Calculated properties

ligand exchange Co(acac)2 + SiCl4 → Co(acac)Cl + SiCl3OC(CH3)(CHC(CH3)(O)) in the gas phase, acac: acetylacetonate | ωB97M-V//ωB97X-D3(BJ) (remark: not checked against measurements) | H(TS) − H(separated reactants) at 298 K, quartet path, step 2 of 2 -7.5 kJ/mol
amorphous 4:1:1 indium-gallium-zinc oxide, Ga atom (with a share of the trapped electrons; neighbours O at 1.85, 1.87 and 1.90 Å; nearest metal In at 2.79 Å; 1.66 Å from the defect) at an O vacancy with one H 3.7 Å away (charge -1; as H on metal; the missing O was bonded to 4 In; the metals nearest to the vacant site are Ga at 1.7 Å, In at 1.7 Å, In at 1.8 Å, In at 3.2 Å and Zn at 3.6 Å) | r²SCAN (remark: not checked against measurements; a learned potential made the glass; it may ionize in a larger cell; metals trap two of the electrons, and in HSE06 such forms are almost never as stable as charge +1; without the cell's charged background, about 0.2 eV higher per unit of positive charge; with the core hole its sign may differ) | initial-state ΔBE(Ga 1s) vs. the Ga mean in the defect-free film 0.08 eV | Ga 1s binding energy shift without final-state effects, relative to the same atom in the absence of the defect 0.39 eV